Simulation summary

WIrCoCu [F-43m], at 4 GPa; HSE06 hybrid DFT; mean density of states in a window of roughly ±0.2 eV centred on EF: 0.420 states/eV per atom; spin polarisation in the vicinity of the Fermi level: 70.45 %; largest atomic spin magnetic moment: 1.683 μB
Y4Pt3Ga [No. 25]; DFT (PBEsol); mean density of states in a window of roughly ±0.2 eV centred on EF: 0.673 states/eV per atom
Ir3Zn4 [R-3m]; MGGAC; mean density of states in a window of roughly ±0.2 eV centred on EF: 0.514 states/eV per atom
MnNbS4 [P2/m], on the lattice of NbWS4; DFT-LDA; mean density of states in a window of roughly ±0.2 eV centred on EF: 0.469 states/eV per atom; spin polarisation in the vicinity of the Fermi level: -41.40 %; largest atomic spin magnetic moment: 1.866 μB
HfV2SSe5 [No. 156], in the HfZr2SSe5 lattice; DFT-LDA; mean density of states in a window of roughly ±0.2 eV centred on EF: 0.755 states/eV per atom; spin polarisation in the vicinity of the Fermi level: 83.22 %; largest atomic spin magnetic moment: 1.216 μB
Zr4VC3N2 [R-3m]; SG4; mean density of states in a window of roughly ±0.2 eV centred on EF: 0.260 states/eV per atom
Ir4CoAl5 [No. 123], (001) biaxial strain, ε = +2.4%; MS2; mean density of states in a window of roughly ±0.2 eV centred on EF: 0.201 states/eV per atom; spin polarisation in the vicinity of the Fermi level: 19.74 %; largest atomic spin magnetic moment: 0.830 μB
Ti3GeO [Pm-3m], on the lattice of Ti3PbO; r²SCAN+SOC; mean density of states in a window of roughly ±0.2 eV centred on EF: 0.708 states/eV per atom; largest atomic spin magnetic moment: 1.005 μB; magnitude of the largest atomic orbital magnetic moment: 0.011 μB
Fe2Pt [No. 164], pressurized to 20 GPa; r²SCAN-L; mean density of states in a window of roughly ±0.2 eV centred on EF: 1.057 states/eV per atom; spin polarisation in the vicinity of the Fermi level: -74.83 %; largest atomic spin magnetic moment: 2.843 μB
RhSn2 [No. 140], (001) biaxial strain, ε = +2%; r2SCAN meta-GGA; mean density of states in a window of roughly ±0.2 eV centred on EF: 0.355 states/eV per atom; average of the two in-plane principal stresses (tension taken as positive): 4.273 GPa
Co4CuAl5 [No. 166], (0001) biaxial strain, ε = +2%; r2SCAN meta-GGA; mean density of states in a window of roughly ±0.2 eV centred on EF: 0.598 states/eV per atom; elastic strain energy: 11.74 meV atom⁻¹; average of the two in-plane principal stresses (tension taken as positive): 7.854 GPa
YMnCuAs2 [No. 119], in the YMnCuP2 lattice; r2SCAN meta-GGA (remark: doubtful: it relaxed to a cell whose proportions differ from the given one's by over 8%); mean density of states in a window of roughly ±0.2 eV centred on EF: 0.536 states/eV per atom; spin polarisation in the vicinity of the Fermi level: -35.67 %; largest atomic spin magnetic moment: 3.425 μB